Computed values

Task: estimate the r²SCAN+rVV10//rev-vdW-DF2 result for Al(CH3CH(CH2)CH3)3 adsorbed on Al/Ni-terminated NiAl(110) precovered with 1.8 dmap per nm² (1.64 nm² cell, dmap: 1-dimethylamino-2-propoxide) (remark: the same calculation in rev-vdW-DF2 missed its lab check on clean surfaces).
Answer: E_ad (negative = bound) -0.73 eV

Q: What does hybrid DFT (HSE06) give for a Ge atom (bonded to 3 Ge at 2.47 to 2.49 Å; 0.0 Å from the defect's centre; 1.3 Å into the Ge from the interface) at a Ge dangling bond (backed by three Ge) (charge -1; 1.3 Å into the Ge from the interface) in a stack of GeO₂-covered Ge(001) (remark: one small model of the interface)?
A: The ground-state IAO charge of Ge is -0.21 e.

Task: estimate the ωB97M-V/SMD//B3LYP-D4 result for the aqueous cleavage of the Si-O bond of Si(CH3)(OH)2-OSiH3 (a cluster model of a low-k organosilicate) by HF (2 further explicit waters, etchant at 1 mol/L, associative path) (remark: this method missed its lab check; the change with temperature is unreliable).
Answer: Gibbs free energy barrier at 80 °C (largest rise from the reactants or any preceding minimum) 80.7 kJ mol⁻¹ and lg(k/s⁻¹) per bond from Eyring theory at 80 °C and c(etchant) = 1 mol/L 0.9

Task: estimate the RPBE//rev-vdW-DF2 result for SiH3 adsorbed on Ru(10-15) precovered with 2.4 Me-amd per nm² (1.69 nm² cell, Me-amd: N,N'-dimethylacetamidinate) (remark: the same calculation in rev-vdW-DF2 missed its lab check on clean surfaces; an adsorbed state may be short-lived; the clean surface's cell may differ in width).
Answer: change in adsorption energy relative to the clean surface (positive = weaker binding) 0.56 eV